r2SCAN+rVV10 predicts that the reaction GeH2(g) → GeH2* (addition to dangling bonds; the Ge atom bridges the two sites) at two bonded surface atoms (bare Si and bare Si) on otherwise H-covered Si(110) (1.25 nm² cell) has a ZPE(product) − ZPE(separated reactants) of 0.16 eV.
r2SCAN ΔSCF gives interstitial Hf (Hf_i) in monoclinic hafnium(IV) oxide [P21/c] (charge 0, atom: O with 4 Hf at 2.08 to 2.30 Å, 3.2 Å from the defect) (remark: such values missed their lab check) an O 1s binding energy shift with respect to the corresponding site in the pristine bulk of -0.41 eV, an O 1s core-level binding energy shift relative to the average over O sites in the perfect crystal of -0.17 eV, an initial-state component of the oxygen 1s XPS chemical shift, referenced to the same crystallographic site in the defect-free host of -0.20 eV and a ΔE_B(O 1s) due to final-state effects (vs. the same site in the pristine host) of -0.21 eV.
ωB97X-D3(BJ) predicts that gaseous SiHMe(OEt)⁺ (singlet, cation of: ethoxohydrido(methyl)silicon) has a Si Hirshfeld charge of 0.76 e, a Hirshfeld partial charge on the terminal hydrogen bound to the central silicon of 0.00 e, a Hirshfeld partial charge on the methyl (Me) ligand of 0.13 e and a sum of Hirshfeld atomic charges over the ethoxo ligand of 0.11 e.
r2SCAN-D4//PBE0-D3(BJ) predicts that the gas-phase reaction HfCp2Me2 + NH3 → HfCp2Me(NH2) + CH4 (remark: not checked against measurements; the barrier from the reactants' complex may be much higher) has a ΔH‡ (298 K), one step, relative to separated reactants of 68.7 kJ mol⁻¹.
HSE06 on r2SCAN geometries predicts that Bi-doped Si (Fd-3m, 7.7×10²⁰ cm⁻³, 1.56 at.% substitutional Bi) (periodic neutral impurities, r2SCAN lattice of the undoped host, spin-orbit coupling neglected) (remark: not checked against measurements) has a band velocity at the Fermi surface normalized to the undoped band's (corrected for the dopant array's band folding) of 1.01, a Bloch character of the unfolded band at the Fermi energy of 72 %, a Bi character of the band at the Fermi surface of 7.8 % and a projected weight of the undoped band on the atom to be replaced, at the Fermi surface of 1.6 %.
LAK on r2SCAN geometries gives a Zn atom (bonded to 4 O; 2.62 Å from the defect) (the higher in coupling of 2 such) at interstitial H (charge +1; as a hydroxyl; nearest metals Zn at 2.5 Å, Zn at 2.6 Å, Zn at 2.6 Å, Zn at 2.7 Å and Zn at 2.7 Å) in amorphous In-Zn mixed oxide with a molar In-to-Zn ratio of 1:1 (remark: such values missed their lab check; a learned potential made the glass; the structure isn't a minimum in HSE06; includes a lasting rearrangement of the glass) a ⁶⁷Zn NMR quadrupolar coupling parameter C_Q of 24.0 MHz.
RPBE//rev-vdW-DF2 gives the reaction TaCl5(g) + 5/3 (CH3)3CNH2(g) → TaN(s) + 5/3 CH3C(CH2)CH3(g) + 1/3 N2(g) + 5 HCl(g) (remark: this method missed its lab check, putting depositions too far uphill) an electronic energy of reaction of 3.70 eV, a free energy change of the reaction at 200 °C, 1 bar of each gas of 0.23 eV, a free energy change of the reaction at 300 °C, 1 bar of each gas of -0.36 eV and a free energy change of the reaction at 400 °C, 1 bar of each gas of -0.95 eV.
B2GP-PLYP-D3(BJ)//ωB97X-D3(BJ) gives the gas-phase ion-pair formation e⁻ + SiH2(iBu) → SiH2⁻ + iBu⁺ (rearranged) + e⁻ (remark: not checked against measurements) a 0 K thermochemical limit for the reaction of 8.10 eV.